Computed values

## Co-Ni compound CoNi2 [#63]
LDA (VWN) results
DOS within ~0.2 eV of EF: 1.204 states/eV per atom
DOS spin polarization near EF: -74.19 %
largest local spin magnetic moment μ_spin: 1.669 μ_B

## tantalum nitride (TaN) [#189]
mBEEF results
DOS within ~0.2 eV of EF: 0.095 states/eV per atom